DFT results

1. CsCl-type SiRu (110), 8.2 Å thick film: DFT (PBEsol) mean distance to the nearest neighbour 2.469 Å, distance between the film's outermost nuclei 6.226 Å, shortest distance between two atoms 2.421 Å
2. BiSeCl in Pnma: HSE06@PBE calculated band gap 2.21 eV